Formula & Space group & Case & Functional & Remark & Magnetic moment [μB/atom] \\
\hline
Co$_{3}$Ni(0001) surface & P6$_{3}$/mmc & slab thickness = 7.9 Å & HISS & doubtful: the cells may be in different spin or electronic states, so their differences needn't come from the stated change & 1.68 \\
CrAlSe$_{3}$ & Cmc2$_{1}$ & 2D slab, 1 monolayer & r²SCAN & - & 0.60 \\